At the r2SCAN+rVV10//rev-vdW-DF2 level, HCOOH on Mo(110) with 5.3 preadsorbed I atoms per nm² (periodic surface cell of 1.12 square nanometres) (remark: the same calculation in rev-vdW-DF2 missed its lab check on clean surfaces) shows a binding energy to the surface (negative if bound) of -1.09 eV and a ΔΔE_ads vs. clean surface (positive = weaker binding) of 0.85 eV.

According to RPBE//rev-vdW-DF2, adsorbed NbF5 on Si-terminated NbSi2(10-12) carrying 13.7 pre-adsorbed F per nm² (periodic surface cell of 1.53 square nanometres) (remark: the same calculation in rev-vdW-DF2 missed its lab check on clean surfaces; the surface itself rearranges; an adsorbed state may be short-lived; it may split as it lands; may include a further rebuilding of the surface) has a binding energy to the surface (negative if bound) of 0.18 eV.